Calculated properties

Ga2Al3P5 (C2) / PBEsol / transverse speed of sound in a polycrystal: 3.973 km/s / elastic Debye temperature: 481.9 K
CaCuTeF (P4/nmm), -1.5% biaxial strain in the (001) plane / HSE06 / lattice constant a: 4.023 Å / lattice constant c: 9.322 Å / density: 5.507 g/cm³ / mean distance to the nearest neighbour: 2.518 Å / shortest distance from Te to its first shell of neighbours: 2.659 Å / longest distance from Te to its first shell of neighbours: 2.659 Å
Mn3HgTe4 (P1), +3% uniaxial strain along [010], other dimensions held / r2SCAN / mean distance to the nearest neighbour: 2.767 Å / shortest distance from Hg to its first shell of neighbours: 2.860 Å / longest distance from Hg to its first shell of neighbours: 2.879 Å
Zr2TiSSe5 (Cm), at 2 GPa / rVV10 (remark: without LO-TO splitting) / top optical phonon: 306 cm⁻¹
SrCo3AlGa (P63/mmc) / HSE06 (remark: doubtful) / transverse speed of sound in a polycrystal: 2.800 km/s / elastic Debye temperature: 354.4 K
Tl2CdSnTe4 (I-42m, tetragonal) / HSE06 (remark: doubtful: it includes the strain energy of another functional's geometry) / energy of formation: -0.27 eV per atom
FrOsF6 (R-3) / HISS / net moment: 0.38 μB per atom
ZrReSn2S8 (C2/m) / PET-MAD-S 1.6 (machine-learned potential) / volume: 23.1 Å³ per atom